First-principles data

Task: estimate the PBEsol ΔSCF on r2SCAN+rVV10 geometries result for a surface Zn atom (bonded to 3 O, and to N of the adsorbate; 1.4 Å below the adsorbate-free surface's top heavy atom) beside intact adsorbed Ta(NMe2)5 on clean a-InGaZnO4 slab (surface coverage 0.86 nm⁻²) (remark: its lab check passed, but had no case like this; one small patch, and a learned potential made the glass; partly dissociated, with a bond stretched by over 18%; its calibration, in a metal, may not carry over; at best metastable, as a reacted form is lower; a bond of the surface opens).
Answer: Zn 2p3/2 XPS peak position on a binding-energy scale zeroed at the adsorbate-free surface's vacuum level and calibrated with one measured line 1026.73 eV